First-principles data

Zr₃Ni₂IrZn₃ [P6̄2m] / r²SCAN / electrons per atom (filled shells, Zr 4d) 3.3 / band centre from the Fermi level (filled shells, Zr 4d) -2.30 eV / electrons per atom (filled shells, Ni 3d) 8.8 / band centre from the Fermi level (filled shells, Ni 3d) -2.25 eV / electrons per atom (filled shells, Ir 5d) 8.3 / band centre from the Fermi level (filled shells, Ir 5d) -2.89 eV
Ba₃BiSn₂O₉ [P3̄m1] / r²SCAN / electrons per atom (filled shells, Ba 5p) 5.9 / band centre from the Fermi level (filled shells, Ba 5p) -12.20 eV / electrons per atom (filled shells, Bi 6s) 1.3 / band centre from the Fermi level (filled shells, Bi 6s) -9.07 eV / electrons per atom (filled shells, Bi 6p) 1.2 / band centre from the Fermi level (filled shells, Bi 6p) -5.46 eV
Tl₃Hg₂PaSe₆ [C2/m] / r2SCAN+rVV10 / electrons per atom (filled shells, Tl 6s) 1.9 / band centre from the valence band top (filled shells, Tl 6s) -4.44 eV / electrons per atom (filled shells, Tl 6p) 1.0 / electrons per atom (filled shells, Hg 5d) 9.9 / band centre from the valence band top (filled shells, Hg 5d) -6.67 eV / electrons per atom (filled shells, Pa 6d) 2.8
Bi₂FeF₁₁ [Ibam] / r2SCAN+U / electrons per atom (filled shells, F 2p) 5.6 / band centre from the Fermi level (filled shells, F 2p) -3.24 eV
Ba₄FeRh₂O₉ [P321] / r2SCAN+U / electrons per atom (filled shells, Ba 5p) 5.9 / band centre from the valence band top (filled shells, Ba 5p) -11.76 eV / electrons per atom (filled shells, Fe 3d) 5.7 / band centre from the valence band top (filled shells, Fe 3d) -6.09 eV / electrons per atom (filled shells, Rh 4d) 7.1 / band centre from the valence band top (filled shells, Rh 4d) -2.99 eV
Mg5RhPd4 [P4/mmm] / r²SCAN / electrons per atom (filled shells, Rh 4d) 8.9 / band centre from the Fermi level (filled shells, Rh 4d) -1.89 eV / electrons per atom (filled shells, Pd 4d) 9.7 / band centre from the Fermi level (filled shells, Pd 4d) -3.24 eV
Zr₂CoAs [P2₁/m] / r²SCAN / electrons per atom (filled shells, Zr 4d) 3.1 / band centre from the Fermi level (filled shells, Zr 4d) -2.08 eV / electrons per atom (filled shells, Co 3d) 7.8 / band centre from the Fermi level (filled shells, Co 3d) -2.01 eV / electrons per atom (filled shells, As 4s) 1.5 / band centre from the Fermi level (filled shells, As 4s) -11.96 eV
B11 TiAu [P4/nmm] / r²SCAN / electrons per atom (filled shells, Ti 3d) 2.9 / band centre from the Fermi level (filled shells, Ti 3d) -1.57 eV / electrons per atom (filled shells, Au 5d) 9.6 / band centre from the Fermi level (filled shells, Au 5d) -5.19 eV
CaTi2O4-type FeCr₂O₄ / r2SCAN+U / electrons per atom (filled shells, Fe 3d) 6.2 / band centre from the valence band top (filled shells, Fe 3d) -4.10 eV / electrons per atom (filled shells, Cr 3d) 4.1 / band centre from the valence band top (filled shells, Cr 3d) -3.44 eV / electrons per atom (filled shells, O 2p) 5.1 / band centre from the valence band top (filled shells, O 2p) -4.80 eV
FeRuRhSn [F4̄3m] / r²SCAN / electrons per atom (filled shells, Sn 5s) 1.3 / band centre from the Fermi level (filled shells, Sn 5s) -9.20 eV / electrons per atom (filled shells, Sn 5p) 2.8 / band centre from the Fermi level (filled shells, Sn 5p) -4.76 eV
Ta₃SnB₂ [P6₃/mmc] / r²SCAN / electrons per atom (filled shells, Ta 5d) 3.9 / band centre from the Fermi level (filled shells, Ta 5d) -3.26 eV / electrons per atom (filled shells, Sn 5s) 1.4 / band centre from the Fermi level (filled shells, Sn 5s) -8.21 eV / electrons per atom (filled shells, Sn 5p) 2.7 / band centre from the Fermi level (filled shells, Sn 5p) -3.91 eV
VOTe [Pmmn] / r2SCAN+rVV10 / electrons per atom (filled shells, V 3d) 3.3 / band centre from the Fermi level (filled shells, V 3d) -2.90 eV / electrons per atom (filled shells, O 2p) 4.9 / band centre from the Fermi level (filled shells, O 2p) -5.88 eV / electrons per atom (filled shells, Te 5s) 1.9 / band centre from the Fermi level (filled shells, Te 5s) -11.48 eV